Calculated properties

PET-OMat-S (machine-learned potential) run on Ba3 Sb2 Si2 in Immm, orthorhombic finished: E_form = -0.56 eV per atom
MACE-MPA-0 (machine-learned potential) run on Cr2 N5 Nb2 W1 in Imm2, orthorhombic finished: E_form = -0.54 eV per atom
r²SCAN run on Al1 Co1 Se3 in Cmc21, orthorhombic finished: E_form = -0.55 eV per atom
RPA@PBEsol run on Co3 Mn4 Ni1 in I4/mmm, tetragonal (remark: doubtful: it includes the strain energy of another functional's geometry) finished: E_form = -0.08 eV per atom
r²SCAN run on Si2 Ta1 V1 in R-3m, rhombohedral finished: E_form = -0.01 eV per atom
GGA-PBEsol run on Al2 O5 Zr1 in Cmcm, orthorhombic finished: E_form = -3.16 eV per atom
PET-OMat-S (machine-learned potential) run on C2H2Cl4 in P21/c (remark: doubtful: it includes the strain energy of another functional's geometry) finished: E_form = -0.38 eV per atom
GGA-PBEsol run on GaAlO3 in R3m finished: E_form = -2.51 eV per atom
r²SCAN run on Li2 Mg1 S4 Sn1 in I-4, tetragonal finished: E_form = -1.24 eV per atom
r2SCAN+D3(BJ)-ATM run on Cd1 N1 Zr3 in Cmcm, orthorhombic finished: E_form = -0.95 eV per atom
r²SCAN run on Ba1 Cu3 In1 S4 in Ama2, orthorhombic finished: E_form = -0.91 eV per atom
GGA-PBEsol run on Fe6 Ta1 Ti5 in Immm, orthorhombic finished: E_form = -0.43 eV per atom